Calculated properties

At the PBE+D3(BJ) level, B1 BaTe (+0.75% uniaxial strain parallel to [001]) shows an energy relative to the unstrained cell of 0.547 meV/atom and a uniaxial stress, positive in tension of 0.553 GPa. According to PET-MAD-S 1.6 (machine-learned potential), rock-salt ScS (Fm-3m) (+3% (111) biaxial strain) has an energy relative to the unstrained cell of 15.49 meV/atom and a mean in-plane stress, positive in tension of 4.485 GPa. At the PBE+U level, ZnGeN2 (R-3m) (+1% (0001) biaxial strain) shows an energy relative to the unstrained cell of 2.935 meV/atom and a mean in-plane stress, positive in tension of 4.920 GPa. According to PBE, BaCu2Se2 (I4/mmm) (-0.5% biaxial strain in the (001) plane) has an energy relative to the unstrained cell of 0.358 meV/atom and a mean in-plane stress, positive in tension of -0.473 GPa.